Computed values

Compound	Symmetry	Case	Functional	Remark	Surface formation energy [J m⁻²]
orthorhombic VTi$_2$WO$_8$	No. 65	(100) slab, 9.8 Å film	optPBE-vdW	not the ground state; doubtful: it includes the strain energy of another functional's geometry	1.08